Simulation summary

* Sr3SCl4 (P63mc): HSE06 theoretical least direct gap 5.26 eV
* manganese fluoride (Mn₃F₁₀) (P-1): r2SCAN+U theoretical least direct gap 0.75 eV